Computed values

According to r²SCAN+U, Ba2LaTi2O7 in I4/mmm has an ω_p of 1.48 eV, a r.m.s. Fermi speed of 3.62 ×10⁵ m/s, a figure of merit ρ_0λ of 81.6 ×10⁻¹⁶ Ω m², a lowest plasma frequency ω_p of 0.02 eV, a highest plasma frequency ω_p in any direction of 1.81 eV and a resistivity × MFP along the best axis of 54.4 ×10⁻¹⁶ Ω m².
According to DFT-HSE06, FrLiLa2O4 in Cmcm has a calculated E_gap of 4.5 eV.
At the DFT-r2SCAN level, WFePd4 in P4/mmm shows a tungsten 5d occupation number per atom of 4.8, a normalized first moment of the occupied W 5d projected density of states about E_F of -3.03 eV, an iron 3d occupation number per atom of 6.5, a normalized first moment of the occupied Fe 3d projected density of states about E_F of -3.53 eV, a palladium 4d occupation number per atom of 9.3 and a normalized first moment of the occupied Pd 4d projected density of states about E_F of -3.29 eV.
According to DFT-r2SCAN, La3MgZn4 in R-3m has a width of the hyperbolic frequency range of 0.00 eV and an average imaginary part of the interband relative permittivity (800–2500 nm) of 41.
According to r²SCAN+U, CaBiFeO5 in P21/c has a Bi quadrupolar coupling constant C_Q (absolute value) of 225 MHz, a maximum bismuth nuclear quadrupole resonance (NQR) frequency of 36.2 MHz, a Fe-site V_zz of 5.39 ×10²¹ V/m² and a Fe quadrupolar asymmetry parameter η_Q of 0.46.
According to DFT-r2SCAN, strontium zirconate (SrZrO3) in Imma has an electron effective mass along a of 0.44 m_e, an electron m* (∥ c) of 0.51 m_e and an electron effective mass along b of 3.1 m_e.
At the DFT-r2SCAN level, La2Y4Ge3O2 in I4/mmm shows a magnetic moment per atom of 0.1 μ_B/atom.
According to DFT-r2SCAN, K2Np(BO3)2 in R-3m has a volume of 14 Å^3/atom.
At the r²SCAN+rVV10 level, full-Heusler Sr2AuBi shows a bulk-to-shear modulus ratio of 1.73, a longitudinal sound velocity of 3.04 km s⁻¹, a shear wave velocity of 1.74 km s⁻¹, a mean sound speed of 1.93 km s⁻¹, a characteristic Debye temperature Θ of 183 K and a theoretical minimum κ_L of 0.37 W m⁻¹ K⁻¹.
According to r²SCAN+rVV10, KTlSn2Br6 in R3 has a potassium 3p occupation number per atom of 6.0, an occupied K 3p band centre relative to the VBM of -13.01 eV, a thallium 6s occupation number per atom of 2.0, an occupied Tl 6s band centre relative to the VBM of -4.06 eV, a thallium 6p occupation number per atom of 0.8 and a tin 5s occupation number per atom of 1.9.
According to DFT-r2SCAN, La3Sc2Ga4 in C2/m has a volume of 26 Å^3/atom.
According to r²SCAN+rVV10, C9H13NOS2 in P21/m has a C44 of 3.4 GPa, a C55 of 6.3 GPa, a C66 of 4.8 GPa, a C15 of -1.8 GPa, a C25 of -0.1 GPa and a C35 of 0.9 GPa.
According to DFT-r2SCAN, WFe2 in P63/mmc has a ρ × λ (worst axis) of 16.5 ×10⁻¹⁶ Ω m² and a transport spin polarization P_t of -7 %.
At the DFT-r2SCAN level, Au4In3Ge in Pmm2 shows an average atomic basin volume of gold from Bader analysis of 22.9 Å^3, an average atomic basin volume of indium from Bader analysis of 18.2 Å^3 and an average atomic basin volume of germanium from Bader analysis of 17.8 Å^3.
According to r²SCAN+rVV10, SrCuSb in P63/mmc has a volume of 26 Å^3/atom.
At the DFT-r2SCAN level, La6PtO12 in R-3 shows a ⟨q_Bader⟩(La) of 2.13 e, a ⟨q_Bader⟩(Pt) of 1.96 e and a ⟨q_Bader⟩(O) of -1.23 e.
At the DFT-r2SCAN level, Y3Fe7Si2 in R-3m shows an ω_p of 1.76 eV, a r.m.s. Fermi speed of 1.91 ×10⁵ m/s, a figure of merit ρ_0λ of 34.5 ×10⁻¹⁶ Ω m², a lowest plasma frequency ω_p of 1.55 eV, a highest plasma frequency ω_p in any direction of 2.12 eV and a resistivity × MFP along the best axis of 27.7 ×10⁻¹⁶ Ω m².
According to r²SCAN+U, Ba2NiTaO6 in Fm-3m has a formation energy of -2.8 eV per atom.
According to r²SCAN+U+rVV10, CsHgVBr6 in C2 has a CBM effective mass of 15.00 m_e.
According to DFT-r2SCAN, Y2MnCo2 in Immm has an Y 4d contribution to N(E_F) in states per eV per Y atom of 0.46, a Mn 3d contribution to N(E_F) in states per eV per Mn atom of 0.21 and a Co 3d contribution to N(E_F) in states per eV per Co atom of 0.41.
According to DFT-r2SCAN, Hf2TaRh5 in Pbam has a ρ × λ (worst axis) of 33.6 ×10⁻¹⁶ Ω m².
At the DFT-r2SCAN level, ZrNiAuAl in P63mc shows a C11 of 251 GPa, a C12 of 120 GPa, a C13 of 100 GPa, a C33 of 266 GPa and a C44 of 67.2 GPa.
At the DFT-r2SCAN level, Co2NbIn in P4/mmm shows a D(E_F) of 0.47 per eV per atom.
According to r²SCAN+rVV10, C8H20Cl4CuN2O4 in P21/c has an in-plane hole effective mass m*_h,∥ of 1.8 m_e, a hole DOS effective mass of 2.0 m_e, an effective density of states at the valence band edge at 300 K of 6.9e+19 per cm³, a spacing between the uppermost valence band and the next one of like spin of 0.00 eV and an E_VBM − E_VBM(opposite spin) of 0.45 eV.
According to r²SCAN+U, CoReF6 in R-3 has an effective mass of electrons in the (001) plane of 8.1 m_e and an electron m* (∥ c) of 20 m_e.
At the DFT-r2SCAN level, Ca2ZnGa7 in P-4m2 shows an interband imaginary permittivity ε″ at 0.5 eV of 30, an interband imaginary permittivity ε″ at 0.75 eV of 19, an interband imaginary permittivity ε″ at 1 eV of 14, an interband imaginary permittivity ε″ at 1.25 eV of 17, an interband imaginary permittivity ε″ at 1.5 eV of 24 and an interband imaginary permittivity ε″ at 2 eV of 34.
According to DFT-r2SCAN, MoSi2-type Au2Al in I4/mmm has an intensity reflection coefficient at 450 nm of 59 %, an intensity reflection coefficient at 550 nm of 59 %, an intensity reflection coefficient at 633 nm of 66 % and an intensity reflection coefficient at 650 nm of 67 %.
According to DFT-r2SCAN, Fe2IrPd in P4/mmm has a ⟨q_Bader⟩(Fe) of 0.72 e, a ⟨q_Bader⟩(Ir) of -0.83 e and a ⟨q_Bader⟩(Pd) of -0.60 e.
At the r²SCAN+U level, Mn6O5F7 in P1 shows a shortest Mn–O bond length of 1.84 Å and a shortest Mn–F bond length of 1.95 Å.
According to DFT-r2SCAN, Mg2IrGa in P63/mmc (remark: metallic, and in good metals electrons carry most of the heat) has a bulk-to-shear modulus ratio of 2.39, a longitudinal sound velocity of 4.68 km s⁻¹, a shear wave velocity of 2.43 km s⁻¹, a mean sound speed of 2.72 km s⁻¹, a characteristic Debye temperature Θ of 312 K and a theoretical minimum κ_L of 0.79 W m⁻¹ K⁻¹.
According to DFT-r2SCAN, YRu3Ga2 in P6/mmm has a shortest Ru–Ga bond length of 2.54 Å and a shortest Y–Ga bond length of 3.12 Å.
According to r²SCAN+rVV10, PbHgNpCl6 in P-31c has an energy above the ground-state hull of 178 meV/atom, a cohesion energy of 3.45 eV per atom, a volumetric mass density of 4.51 g cm⁻³ and a formation energy with SOC of -1.551 eV per atom.